Within transition-state theory on r2SCAN+rVV10, the reaction O-SiH2(NEt2)* + H2 → O-SiH3* + HNEt2 (co-reactant's ligand exchange; following O-H* + SiH2(NEt2)2 → O-SiH2(NEt2)* + HNEt2; the grafted Si is bonded to one O of the surface) on α-cristobalite SiO2(101) with 4.9 single silanols per nm² (1.63 nm² cell) (remark: this method missed its lab check on barriers; a lower path may exist) is found to have a log10 of the number of barrier crossings per second per free site from the gas at 1 Torr and 100 °C of -21.2, a log10 of the number of barrier crossings per second per free site from the gas at 1 Torr and 200 °C of -15.9, a log10 of the number of barrier crossings per second per free site from the gas at 1 Torr and 300 °C of -12.5 and a log10 of the number of barrier crossings per second per free site from the gas at 1 Torr and 400 °C of -10.1.